SCAN run on TaTi2 in Cmmm finished: density of states within about 0.2 eV of the Fermi level = 1.989 states/eV per atom
r²SCAN run on orthorhombic IrSi, +1.5% uniaxial strain along [010] finished: density of states within about 0.2 eV of the Fermi level = 0.450 states/eV per atom, energy relative to the unstrained cell = 1.003 meV/atom, uniaxial stress, positive in tension = 1.475 GPa
PBEsol run on Ba2NiPtRu2Ge4 in P-4m2 finished: density of states within about 0.2 eV of the Fermi level = 0.382 states/eV per atom
PBEsol run on Lu6In2O in Fm-3m, -1% biaxial strain in the (001) plane finished: density of states within about 0.2 eV of the Fermi level = 0.838 states/eV per atom, energy relative to the unstrained cell = 2.115 meV/atom, mean in-plane stress, positive in tension = -1.518 GPa
HSE06 run on MgLaCu2 in Fm-3m finished: density of states within about 0.2 eV of the Fermi level = 0.709 states/eV per atom, mean Fermi velocity = 4.987 10⁵ m/s
HSE06 run on YPt3B2 in P6/mmm, on the lattice of YRu3B2 finished: density of states within about 0.2 eV of the Fermi level = 0.532 states/eV per atom
SCAN run on Sb6TeSe3 in Pm finished: density of states within about 0.2 eV of the Fermi level = 0.422 states/eV per atom
LDA run on 1T-SiTe2 in P-3m1 finished: density of states within about 0.2 eV of the Fermi level = 0.469 states/eV per atom, mean Fermi velocity = 5.730 10⁵ m/s
r²SCAN run on NbCo3NiAg in R3m finished: density of states within about 0.2 eV of the Fermi level = 0.804 states/eV per atom, spin polarisation near the Fermi level = -32.56 %, largest spin moment on one atom = 1.659 μB
SOGGA run on MoMnSe4 in C2/m, on the lattice of CrMnSe4 finished: density of states within about 0.2 eV of the Fermi level = 0.682 states/eV per atom, spin polarisation near the Fermi level = -14.94 %, largest spin moment on one atom = 2.893 μB
AM05 run on Mn2Pd3Ni in C2/m, -2.4% uniaxial strain along [010], other dimensions held finished: density of states within about 0.2 eV of the Fermi level = 0.699 states/eV per atom, spin polarisation near the Fermi level = -22.64 %, largest spin moment on one atom = 3.886 μB
r²SCAN run on NbW7 in P4/mmm, at 16 GPa finished: density of states within about 0.2 eV of the Fermi level = 0.336 states/eV per atom
PBEsol run on Ni2Cu4Al in R3m, -2.4% biaxial strain in the (0001) plane finished: density of states within about 0.2 eV of the Fermi level = 0.611 states/eV per atom, largest spin moment on one atom = 0.236 μB, energy relative to the unstrained cell = 14.91 meV/atom, mean in-plane stress, positive in tension = -9.129 GPa
SG4 run on Pt4Ag3Sn in I4/mmm (remark: doubtful: the k-mesh, or the interpolation on it, may be too coarse) finished: density of states within about 0.2 eV of the Fermi level = 0.345 states/eV per atom
HSE06 run on MnAu2Ag6 in P-1, +2% uniaxial strain along [100] finished: density of states within about 0.2 eV of the Fermi level = 0.251 states/eV per atom, spin polarisation near the Fermi level = -7.40 %, largest spin moment on one atom = 4.561 μB
vdW-DF-C09 run on CTe2 in Cmce, at 6 GPa finished: density of states within about 0.2 eV of the Fermi level = 0.273 states/eV per atom
BEEF-vdW run on K2Ag2CuPdS4 in Cm (remark: doubtful: the cell's symmetry or starting geometry may have kept it from a lower structure) finished: density of states within about 0.2 eV of the Fermi level = 0.290 states/eV per atom
r²SCAN run on CoCuAuNi2 in P4mm finished: density of states within about 0.2 eV of the Fermi level = 0.851 states/eV per atom, spin polarisation near the Fermi level = -62.76 %, largest spin moment on one atom = 2.075 μB
PBEsol run on SrMg2Cu in Cmcm (remark: doubtful: the k-mesh, or the interpolation on it, may be too coarse) finished: density of states within about 0.2 eV of the Fermi level = 0.554 states/eV per atom
AM05 run on CaScZn2Ge2 in P-3m1, on the lattice of CaScCu2Ge2 finished: density of states within about 0.2 eV of the Fermi level = 0.377 states/eV per atom
LDA run on Sn3Si2C3 in Fmm2 finished: density of states within about 0.2 eV of the Fermi level = 0.513 states/eV per atom
OFR2 run on CrCo2Ge in P4/mmm, -1.6% biaxial strain in the (110) plane finished: density of states within about 0.2 eV of the Fermi level = 0.446 states/eV per atom, mean Fermi velocity = 2.699 10⁵ m/s, spin polarisation near the Fermi level = 97.06 %, largest spin moment on one atom = 2.198 μB
WC run on cubic SrFeO3 finished: density of states within about 0.2 eV of the Fermi level = 0.231 states/eV per atom, spin polarisation near the Fermi level = -28.41 %, largest spin moment on one atom = 2.752 μB [observed: ordered moment = 2.7 μB (cubic perovskite, for Fe, spiral order, near-stoichiometric oxygen)]
HSE06 run on Hf5Al2N3 in R-3m finished: density of states within about 0.2 eV of the Fermi level = 0.265 states/eV per atom
r2SCAN-L run on TiMn2Ga in Fm-3m (remark: doubtful) finished: density of states within about 0.2 eV of the Fermi level = 0.468 states/eV per atom, mean Fermi velocity = 2.072 10⁵ m/s, spin polarisation near the Fermi level = -70.09 %, largest spin moment on one atom = 2.015 μB
PBEsol run on Ir2AgCu3Al2 in R3m, -2% biaxial strain in the (0001) plane finished: density of states within about 0.2 eV of the Fermi level = 0.448 states/eV per atom, energy relative to the unstrained cell = 13.92 meV/atom, mean in-plane stress, positive in tension = -8.294 GPa
r²SCAN run on Ca2TaHfO6 in R3 finished: density of states within about 0.2 eV of the Fermi level = 0.294 states/eV per atom
PBEsol run on MnFe3P4 in Pmm2 finished: density of states within about 0.2 eV of the Fermi level = 0.819 states/eV per atom
OFR2 run on TiIr in P4/mmm, -0.8% uniaxial strain along [001] finished: density of states within about 0.2 eV of the Fermi level = 0.930 states/eV per atom, mean Fermi velocity = 4.266 10⁵ m/s, uniaxial stress, positive in tension = -1.763 GPa
PBEsol run on AlCo3 in Pm-3m finished: density of states within about 0.2 eV of the Fermi level = 1.599 states/eV per atom, mean Fermi velocity = 1.572 10⁵ m/s, spin polarisation near the Fermi level = -76.39 %, largest spin moment on one atom = 1.288 μB, magnetocrystalline anisotropy (positive for an easy axis) = 0.000 meV/atom, magnetocrystalline anisotropy per volume (positive for an easy axis) = 0.000 MJ/m³
BEEF-vdW run on CdAsP in C2 finished: density of states within about 0.2 eV of the Fermi level = 0.310 states/eV per atom
TASK run on MnPtPdCu in F-43m (remark: not the ground state) finished: density of states within about 0.2 eV of the Fermi level = 0.199 states/eV per atom, mean Fermi velocity = 9.320 10⁵ m/s, spin polarisation near the Fermi level = -7.05 %, largest spin moment on one atom = 4.218 μB